Calculated properties

1. Sc4BBrCl4 [C2/m]: HSE calculated energy gap 0.00 eV
2. tetragonal intermetallic TaPtZn₂ [P4mm], (110)-oriented surface, 4.0 Å film: HSE03+SOC calculated energy gap 0.00 eV